Relaxed structures from a DFT study of As on C's site next to Mg on C's site in C (Fd-3m)

They can include metastable forms, forms that only their symmetry keeps from distorting, and reference structures, such as a clean host or a free molecule. Many lattices were held, and may come from another functional. Learned potentials proposed many of the starting structures, and made any amorphous part.

A supercell with the defect (1 As, 214 C and 1 Mg atoms, charge +1), relaxed in r2SCAN:
216
Lattice="0 0 10.6793 0 -10.6793 0 10.6793 0 0" pbc="T T T"
C 4.064 -6.734 0.178
C 0.437 -10.243 0.443
C 4.005 -10.239 0.432
C 7.572 -10.242 0.437
C 2.216 -8.463 0.435
C 5.816 -8.486 0.405
C 9.324 -8.474 0.438
C 0.384 -6.731 0.427
C 7.57 -6.675 0.432
C 5.793 -4.885 0.435
C 9.341 -4.897 0.446
C 4.061 -3.054 0.427
C 7.573 -3.107 0.443
C 2.227 -1.331 0.447
C 5.805 -1.314 0.438
C 9.347 -1.337 0.448
C 0.451 -3.12 0.467
As 2.465 -5.136 0.686
C 4.954 -7.623 1.246
C 3.1 -9.358 1.32
C 6.686 -9.356 1.324
C 10.206 -9.368 1.335
C 1.246 -7.615 1.338
C 8.446 -7.568 1.329
C 6.688 -5.77 1.32
C 10.212 -5.786 1.336
C 8.456 -3.997 1.335
C 4.946 -3.916 1.338
C 3.116 -2.203 1.336
C 6.699 -2.196 1.335
C 10.23 -2.221 1.344
C 1.327 -0.446 1.335
C 4.898 -0.437 1.329
C 8.456 -0.446 1.335
C 1.275 -3.945 1.473
Mg 3.741 -6.411 1.96
C 2.213 -10.239 2.225
C 5.786 -10.231 2.218
C 9.33 -10.243 2.225
C 0.393 -8.495 2.225
C 3.989 -8.495 2.208
C 7.561 -8.456 2.218
C 5.826 -6.659 2.208
C 9.329 -6.677 2.227
C 7.569 -4.882 2.225
C 5.826 -3.063 2.225
C 9.335 -3.106 2.234
C 0.436 -1.325 2.234
C 4.008 -1.32 2.227
C 7.573 -1.32 2.225
C 1.958 -6.731 2.282
C 0.384 -4.877 2.28
C 4.061 -4.628 2.282
C 2.207 -3.054 2.28
C 1.308 -9.362 3.117
C 4.891 -9.345 3.111
C 8.445 -9.345 3.114
C 6.675 -7.561 3.111
C 10.206 -7.573 3.123
C 8.446 -5.779 3.118
C 6.693 -3.977 3.117
C 10.197 -3.994 3.146
C 1.324 -2.188 3.146
C 4.903 -2.197 3.123
C 8.453 -2.213 3.12
C 3.109 -0.437 3.118
C 6.676 -0.435 3.114
C 10.222 -0.444 3.12
C 3.028 -7.623 3.173
C 1.247 -5.787 3.166
C 4.953 -5.698 3.173
C 3.117 -3.916 3.166
C 0.43 -10.241 4.012
C 3.998 -10.231 4.005
C 7.559 -10.229 4.003
C 2.185 -8.485 4.035
C 9.327 -8.458 4.007
C 5.776 -8.446 3.995
C 0.393 -6.675 4.045
C 3.988 -6.658 4.045
C 7.561 -6.668 4.005
C 2.215 -4.885 4.013
C 5.815 -4.855 4.035
C 9.323 -4.888 4.024
C 0.434 -3.104 4.021
C 4.005 -3.063 4.045
C 7.571 -3.1 4.012
C 2.218 -1.314 4.024
C 5.788 -1.318 4.007
C 9.341 -1.331 4.01
C 3.104 -9.355 4.905
C 6.669 -9.339 4.889
C 10.222 -9.346 4.897
C 1.307 -7.567 4.913
C 4.891 -7.561 4.895
C 8.444 -7.564 4.895
C 3.1 -5.77 4.908
C 6.686 -5.774 4.905
C 10.206 -5.784 4.919
C 1.327 -3.997 4.904
C 4.897 -3.977 4.913
C 8.45 -3.997 4.906
C 3.115 -2.196 4.918
C 6.677 -2.213 4.897
C 10.229 -2.22 4.907
C 1.328 -0.441 4.906
C 4.894 -0.435 4.895
C 8.451 -0.441 4.896
C 2.217 -10.241 5.791
C 5.783 -10.229 5.779
C 9.34 -10.236 5.786
C 0.43 -8.462 5.791
C 3.998 -8.456 5.781
C 7.559 -8.453 5.779
C 2.212 -6.675 5.789
C 5.786 -6.668 5.781
C 9.33 -6.675 5.792
C 0.437 -4.893 5.793
C 4.005 -4.882 5.789
C 7.572 -4.887 5.791
C 2.224 -3.107 5.793
C 5.792 -3.1 5.791
C 9.345 -3.112 5.794
C 0.442 -1.336 5.794
C 4.005 -1.32 5.792
C 7.566 -1.33 5.786
C 1.328 -9.356 6.67
C 4.894 -9.345 6.664
C 8.451 -9.346 6.671
C 3.109 -7.568 6.666
C 6.675 -7.564 6.664
C 10.222 -7.569 6.673
C 1.327 -5.785 6.676
C 4.898 -5.779 6.666
C 8.456 -5.785 6.676
C 3.115 -3.997 6.676
C 6.686 -3.997 6.67
C 10.237 -4.005 6.684
C 1.335 -2.227 6.684
C 4.9 -2.213 6.673
C 8.458 -2.223 6.678
C 3.115 -0.446 6.676
C 6.676 -0.441 6.671
C 10.232 -0.449 6.678
C 4.005 -10.243 7.549
C 2.219 -8.474 7.543
C 5.788 -8.458 7.547
C 4.008 -6.677 7.549
C 7.573 -6.675 7.549
C 5.805 -4.888 7.543
C 0.442 -10.244 7.565
C 7.566 -10.236 7.559
C 9.341 -8.461 7.56
C 0.436 -6.685 7.555
C 2.227 -4.897 7.561
C 9.347 -4.897 7.567
C 0.451 -3.121 7.577
C 4.015 -3.106 7.555
C 7.575 -3.112 7.565
C 2.228 -1.338 7.567
C 5.791 -1.331 7.56
C 9.348 -1.339 7.568
C 3.115 -9.368 8.426
C 10.23 -9.357 8.45
C 6.677 -9.347 8.442
C 1.325 -7.596 8.417
C 4.903 -7.573 8.426
C 8.453 -7.57 8.442
C 3.116 -5.786 8.432
C 6.699 -5.785 8.426
C 4.926 -3.995 8.417
C 6.687 -2.22 8.449
C 4.9 -0.444 8.442
C 10.231 -5.794 8.451
C 1.349 -4.019 8.468
C 8.464 -4.005 8.457
C 3.124 -2.221 8.451
C 10.242 -2.232 8.462
C 1.335 -0.455 8.457
C 8.458 -0.449 8.452
C 2.224 -10.243 9.336
C 5.792 -10.241 9.329
C 9.345 -10.244 9.341
C 0.434 -8.471 9.333
C 4.006 -8.495 9.292
C 7.571 -8.462 9.329
C 2.208 -6.731 9.283
C 5.826 -6.675 9.292
C 9.335 -6.685 9.335
C 4.061 -4.877 9.283
C 7.573 -4.894 9.336
C 5.802 -3.104 9.333
C 4.015 -1.325 9.335
C 7.575 -1.336 9.341
C 0.451 -4.917 9.35
C 2.247 -3.121 9.35
C 9.357 -3.121 9.35
C 0.451 -1.348 9.35
C 3.119 -7.616 10.146
C 4.946 -5.788 10.146
C 1.327 -9.354 10.227
C 4.898 -9.363 10.207
C 8.45 -9.356 10.227
C 6.693 -7.567 10.207
C 10.197 -7.596 10.224
C 1.276 -5.924 10.175
C 8.456 -5.785 10.227
C 6.684 -3.997 10.227
C 10.248 -4.019 10.248
C 3.254 -3.946 10.175
C 1.349 -2.239 10.248
C 4.926 -2.188 10.224
C 8.464 -2.227 10.234
C 10.236 -0.455 10.234
C 3.116 -0.446 10.227
C 6.686 -0.441 10.227
